First-principles data

[LAK on r2SCAN geometries] InGaZnO4 (amorphous, quench rate = 3 K/ps), O atom (bonded to 2 Ga and 1 Zn; to 3 Ga and 1 Zn without the defect; 3.02 Å from the defect) at an O vacancy holding one H (charge +1; as H on metal; the missing O was bonded to 1 Ga and 3 Zn; nearest metals Ga at 1.8 Å, Zn at 1.9 Å, Zn at 2.9 Å, Zn at 3.1 Å and Ga at 3.3 Å) (remark: such values missed their lab check; a learned potential made the glass; includes a lasting rearrangement of the glass; the sign means little, as η is near 1): ¹⁷O quadrupolar coupling constant C_Q = 3.63 MHz